Computed values

gas-phase dissociative ionization e⁻ + B(CH2Ph)Cl2 → B(CH2Ph)Cl + Cl⁺ + 2 e⁻ | r2SCAN-D4//ωB97X-D3(BJ) (remark: not checked against measurements) | thermochemical threshold energy at 0 K 18.11 eV
CO⁺ + CoI(CO) + 2e⁻ fragmentation channel of gas-phase CoI(CO)2 under electron impact | B2GP-PLYP-D3(BJ)//ωB97X-D3(BJ) (remark: not checked against measurements) | thermochemical threshold energy at 0 K 15.02 eV